First-principles data

crystal & space group & system & functional & remark & result \\
\hline
delta′-dititanium nitride & - & biaxially strained by +1.6% in the (001) plane, cell otherwise fixed & GFN1-xTB (tight binding) & - & E_strained − E_unstrained 9.297 meV per atom; avg. in-plane stress (+ = tension) 6.388 GPa \\
Zn2SiO4 & I-42d & -3% biaxial strain in the (001) plane, other dimensions held & rigid-ion Morse (force field) & - & E_strained − E_unstrained 18.67 meV per atom; avg. in-plane stress (+ = tension) -9.163 GPa \\
Cu2GaAlO4 & P-3m1 & +2.4% biaxial strain in the (10-10) plane & LDA+U & - & E_strained − E_unstrained 16.24 meV per atom; avg. in-plane stress (+ = tension) 10.21 GPa \\
hexagonal lithium phosphide & P6_3/mmc & biaxially strained by +3% in the (0001) plane, cell otherwise fixed & DFT-r2SCAN & - & E_strained − E_unstrained 9.466 meV per atom; avg. in-plane stress (+ = tension) 3.219 GPa \\
MoSeTe & P-6m2 & +2% biaxial strain in the (0001) plane & PBE+D3(BJ) & - & E_strained − E_unstrained 9.585 meV per atom; avg. in-plane stress (+ = tension) 3.506 GPa \\
PtVGeSi & Pm & (001) biaxial strain, ε = -1.5% & PET-OMat-S (machine-learned potential) & - & E_strained − E_unstrained 4.463 meV per atom; avg. in-plane stress (+ = tension) -3.130 GPa \\
InGaAs2 & Cm & -1.2% [100] uniaxial strain & DFT-PBE & - & E_strained − E_unstrained 1.013 meV per atom; uniaxial stress (tension positive) -0.973 GPa \\
rhombohedral antimony & - & biaxially strained by +2% in the (0001) plane, cell otherwise fixed & SevenNet-0 (machine-learned potential) & - & E_strained − E_unstrained 6.371 meV per atom; avg. in-plane stress (+ = tension) 1.487 GPa \\
InGaNAs & R3m & (11-20) biaxial strain, ε = -2% & DFT-PBEsol & doubtful & E_strained − E_unstrained 4.671 meV per atom \\
Sb4SeTe5 & P1 & (010) biaxial strain, ε = +0.5% & r2SCAN+D3(BJ) & - & E_strained − E_unstrained 0.243 meV per atom; avg. in-plane stress (+ = tension) 0.269 GPa \\
zinc blende indium(III) phosphide & - & biaxially strained by +2% in the (001) plane, cell otherwise fixed & SCAN & - & E_strained − E_unstrained 8.399 meV per atom; avg. in-plane stress (+ = tension) 2.846 GPa \\
Ge2SSe & - & sheet, +1.5% biaxial strain in its plane & DFT-PBEsol & - & E_strained − E_unstrained 3.020 meV per atom; mean in-plane stress (σxx + σyy)/2 (negative in compression) 0.949 N/m \\